Calculated properties

| crystal | symmetry | system | functional | m_e* [m0] |
|---|---|---|---|---|
| CdZn2S2Se | P3m1, no. 156 | cell parameters taken from MgZn2S2Se | PBEsol | 0.13 |
| ZnSiN2 | P3m1, no. 156 | - | PBEsol | 0.23 |
| CdHgZn2Se4 | P3m1, no. 156 | - | r2SCAN | 0.08 |
| ScGaAl2N4 | Cm, no. 8 | - | PW91 | 0.28 |
| perovskite CdSnO3 | - | +1.5% [010] uniaxial strain | PBE | 0.14 |
| cubic perovskite RbPbCl3 | Pm-3m, no. 221 | P = 0.5 GPa | vdW-DF2 | 0.27 |
| YGa3N4 | Pc, no. 7 | - | PBE | 0.21 |
| GaAl4Sb5 | Cm, no. 8 | +1.2% (100) biaxial strain | PBE | 0.05 |